Calculated properties

formula  space group  method  magnetic moment [μB/atom]
SrMo$_{2}$(PO$_{4}$)$_{3}$  P-1, #2  r2SCAN+U  0.0
Cs$_{3}$SrNi$_{2}$F$_{9}$  P-3m1, #164  r2SCAN+U  0.0
GaTi4Se4S4  F-43m  r²SCAN  0.0
Hf2RhAg3  P4mm  r²SCAN  0.0